First-principles data

W2GaC (R3m, rhombohedral) was studied in SOGGA11, where its density of electronic states g(E) within roughly 0.2 eV on either side of the Fermi level equals 0.629 states/eV per atom and its mean magnitude of the group velocity on the Fermi surface equals 4.663 10⁵ m/s. SiSb4Se7 (P-3m1, trigonal) was studied in rev-vdW-DF2, where its bulk modulus equals 40 GPa. Within HSE12, FeP4 (C2221) is found to have a calculated minimum direct band gap of 2.391 eV and a directionally averaged hole effective mass (harmonic mean) of 0.562 m_e. Experiment gives FeP4 (monoclinic, P21/c) a band gap of 0.32 eV (300 K, thermal gap, twice the resistivity activation energy, resistivity vs temperature). Y3MnAl3Sn2 (P-62m) was studied in DFT (PBEsol), where its total magnetic moment per atom equals 0.19 μB per atom. SrGaSiH (P3m1, trigonal) (-2.4% biaxial strain in the (10-10) plane) was studied in r2SCAN meta-GGA, where its average electron effective mass equals 0.28 m_e. Within HSE06+D3, montroydite (HgO) is found to have a longest Hg–neighbour distance in the first coordination sphere of 2.032 Å. Within PET-MAD-S 1.6 (machine-learned potential), Sc3GaAl3P7 (R3m, rhombohedral) is found to have an atomic volume of 22.8 Å³/atom. Al5P2AsSb2 (Imm2, orthorhombic) (at 3 GPa) was studied in TASK, where its average electron effective mass equals 0.50 m_e.